According to r²SCAN, Be<sub>3</sub>CrSc<sub>2</sub> (space group R-3m, rhombohedral) (treated as non-magnetic) has a density of 3.48 g/cm³, a cohesive energy of 3.75 eV/atom and a states at Fermi level of 0.63 per eV per atom. At the r²SCAN level, WTeO<sub>5</sub> (space group Pc, monoclinic) shows a density of 6.45 g/cm³ and a cohesive energy of 5.15 eV/atom. According to r²SCAN, Li2MgGeO4 (space group C2221) has a density of 3.21 g/cm³, an energy above competing phases of 12 meV/atom and a cohesive energy of 4.86 eV/atom. According to r²SCAN, AgPt<sub>2</sub>Si (space group Cmcm, orthorhombic) has a density of 14.02 g/cm³, an energy above competing phases of 122 meV/atom and a states at Fermi level of 0.26 per eV per atom. According to vdW-DF-cx, RhLa<sub>2</sub>I<sub>2</sub> (space group P-3m1, trigonal) has a density of 6.25 g/cm³, an energy above competing phases of 58 meV/atom and a states at Fermi level of 0.62 per eV per atom. At the r²SCAN+U level, t-VLaO<sub>4</sub> shows a density of 4.62 g/cm³ and an energy above competing phases of -170 meV/atom. At the r²SCAN level, Y4RhCd (space group F-43m) shows a density of 5.99 g/cm³, an energy above competing phases of -20 meV/atom, a cohesive energy of 4.34 eV/atom and a states at Fermi level of 0.89 per eV per atom. At the r²SCAN level, Rh<sub>5</sub>Mg<sub>2</sub>GdB<sub>2</sub> (space group Cmmm, orthorhombic) shows a density of 8.92 g/cm³, an energy above competing phases of -12 meV/atom, a cohesive energy of 5.39 eV/atom and a states at Fermi level of 0.30 per eV per atom. According to r²SCAN, IrRuSi<sub>2</sub> (space group P2<sub>1</sub>, monoclinic) has a density of 10.93 g/cm³, an energy above competing phases of 111 meV/atom, a cohesive energy of 6.27 eV/atom and a states at Fermi level of 0.55 per eV per atom. At the r²SCAN level, chalcopyrite InAlAs2 (space group I-42d) shows a density of 4.76 g/cm³, an energy above competing phases of 2 meV/atom and a cohesive energy of 3.44 eV/atom. At the PBE level, GdLiS<sub>2</sub> (space group R-3m, rhombohedral) shows a density of 4.52 g/cm³, an energy above competing phases of -30 meV/atom and a cohesive energy of 4.70 eV/atom. According to r²SCAN+rVV10, FeCs<sub>3</sub>Cl<sub>5</sub> (space group Cmcm, orthorhombic) has a density of 3.83 g/cm³, an energy above competing phases of 43 meV/atom and a cohesive energy of 3.48 eV/atom. According to r²SCAN+rVV10, Ta4VC5 (space group C2/m) has a density of 12.89 g/cm³, an energy above competing phases of 20 meV/atom, a cohesive energy of 8.37 eV/atom and a states at Fermi level of 0.31 per eV per atom. According to r²SCAN, spinel Cr<sub>2</sub>HgSe<sub>4</sub> has a density of 6.49 g/cm³, an energy above competing phases of -31 meV/atom and a cohesive energy of 3.21 eV/atom. According to r²SCAN, Sc<sub>2</sub>O<sub>2</sub>S (space group P6<sub>3</sub>/mmc, hexagonal) has a density of 3.78 g/cm³, an energy above competing phases of -34 meV/atom and a cohesive energy of 6.68 eV/atom. At the r²SCAN level, MnTi<sub>2</sub>Si<sub>2</sub> (space group P4/mbm, tetragonal) shows a density of 4.74 g/cm³, an energy above competing phases of 27 meV/atom, a cohesive energy of 5.08 eV/atom and a states at Fermi level of 0.49 per eV per atom. According to PBE, ThIr (space group Pnma) has a density of 14.87 g/cm³, an energy above competing phases of 23 meV/atom, a cohesive energy of 7.79 eV/atom and a states at Fermi level of 0.65 per eV per atom. At the PBE level, Li2BaZnSbAs (space group C2/m) (no spin) shows a density of 4.78 g/cm³ and a cohesive energy of 2.68 eV/atom. According to PBE, Na2Mn3F8 (space group R-3m) has a density of 3.11 g/cm³, an energy above competing phases of 22 meV/atom and a cohesive energy of 4.22 eV/atom. According to r²SCAN, CoYGe (space group Pnma, orthorhombic) has a density of 6.83 g/cm³, an energy above competing phases of 22 meV/atom, a cohesive energy of 4.87 eV/atom and a states at Fermi level of 0.46 per eV per atom. At the r²SCAN+rVV10 level, Hf<sub>3</sub>CaS<sub>6</sub>F<sub>2</sub> (space group R-3m, rhombohedral) shows a density of 5.44 g/cm³, an energy above competing phases of 49 meV/atom and a cohesive energy of 5.92 eV/atom. According to r²SCAN, ordered Ba<sub>0.5</sub>Ca<sub>0.5</sub>SO<sub>4</sub> (space group P321, trigonal) has a density of 3.25 g/cm³ and a cohesive energy of 5.11 eV/atom. Measurements on PdSrF4 (I4/mcm) find a density of 5 g/cm³ (KBrF4 type, X-ray). According to r²SCAN, PdSrF<sub>4</sub> (space group I4/mcm, tetragonal) has a density of 4.95 g/cm³ and a cohesive energy of 4.41 eV/atom. According to r²SCAN+U+rVV10, Mn(SeO3)2 (space group P21/c) has a density of 4.21 g/cm³. According to r²SCAN+rVV10, Li2BeGeO4 (space group I-4) has a density of 3.59 g/cm³, an energy above competing phases of 17 meV/atom and a cohesive energy of 5.21 eV/atom. As measured, NaReO4 (I41/a) has a density of 5.24 g/cm³. According to r²SCAN, NaReO4 (space group Cmcm) has a density of 4.62 g/cm³, an energy above competing phases of 31 meV/atom and a cohesive energy of 5.28 eV/atom. At the r²SCAN level, KSi (space group P-43n, cubic) shows a density of 1.78 g/cm³, an energy above competing phases of -124 meV/atom and a cohesive energy of 2.90 eV/atom. According to r²SCAN+U, WFeMg<sub>2</sub>O<sub>6</sub> (space group P1, triclinic) has a density of 6.00 g/cm³ and an energy above competing phases of 92 meV/atom. At the PBE level, Sn<sub>2</sub>Rh<sub>2</sub>La (space group P4/nmm, tetragonal) shows a density of 8.70 g/cm³, an energy above competing phases of -27 meV/atom, a cohesive energy of 5.14 eV/atom and a states at Fermi level of 0.70 per eV per atom. According to PBE, ordered Cs<sub>0.5</sub>K<sub>0.5</sub> (space group P-6m2, hexagonal) has a density of 1.52 g/cm³, an energy above competing phases of 24 meV/atom, a cohesive energy of 0.77 eV/atom and a states at Fermi level of 1.06 per eV per atom. At the r²SCAN+U level, Ti<sub>3</sub>Cs<sub>4</sub>F<sub>13</sub> (space group I-4m2, tetragonal) shows a density of 4.10 g/cm³ and an energy above competing phases of 47 meV/atom. At the PBE level, Li<sub>2</sub>CsCl<sub>3</sub> (space group I4/mmm, tetragonal) shows a density of 2.80 g/cm³, an energy above competing phases of 23 meV/atom and a cohesive energy of 3.27 eV/atom.